copper chromium sulfide CuCrS2 [R3m], chromium-site cobalt (CoCr), 14.3% Co doping, +3% biaxial strain in the (0001) plane; PBEsol; lattice constant a: 3.565 Å; lattice constant c: 17.63 Å; mean distance from the doped site to its 7 nearest neighbours: 2.371 Å; change in volume per atom: -0.769 %
Ag2Cu2Al [I4mm], neutral Al-on-Cu antisite (13-fold site), 25-atom cell, from the pure elements; PET-MAD-S 1.6 (machine-learned potential); formation energy: -0.53 eV
SnBiSbTe4 [R3m], ultrathin sheet, 1L; HSE06@PBE; computed band gap: 0.93 eV
O3-NaRhO2 [R-3m], rhodium-site platinum (PtRh), +0.75% biaxial strain in the (0001) plane, 1/7 doping; BLYP; net spin moment of the cell: 1 μB; largest spin moment on one atom: 0.460 μB